Calculated properties

compound  case  functional  remark  γ_DW (shear, Frenkel-Kontorova) [eV/nm]  line energy of a tensile domain wall in the Frenkel-Kontorova model [eV/nm]  tensile domain wall thickness in the FK model [nm]
parallel-aligned 2L GaSe under interlayer sliding from AbbA-BccB to AbbA-CaaC stacking  under +4% biaxial strain, stacking listed bottom to top, anions in uppercase  rev-vdW-DF2  not checked against measurements; sensitive to the choice of valence shells  0.673  1.031  5.61
a parallel bilayer of WSi2N4 sliding from AbBcBbA BcCaCcB to AbBcBbA CaAbAaC stacking  under a vertical pressure of 4 GPa, sites lettered from the bottom, anions in capitals  rev-vdW-DF2  not checked against measurements  2.312  3.852  8.38